Simulation summary

CoSc8Al7F48 in R-3
functional: DFT (r2SCAN)
bulk modulus: 21 GPa

Fe2Al13 in P-1
functional: DFT (r2SCAN)
bulk modulus: 100 GPa

Mo16O48PrY15 in No. 8
functional: r2SCAN+U
bulk modulus: 186 GPa

MnNi7 in No. 123
functional: DFT (r2SCAN)
bulk modulus: 202 GPa

Cu2MgSiTe3Se in Cm
functional: r2SCAN+rVV10
bulk modulus: 58 GPa

ZnNi4O5 in C2/m
functional: DFT (r2SCAN)
bulk modulus: 212 GPa

I8Mn7O18Sb10 in No. 2
functional: r2SCAN+U+rVV10
bulk modulus: 25 GPa

wurtsalt N2ZnZr
functional: DFT (r2SCAN)
bulk modulus: 193 GPa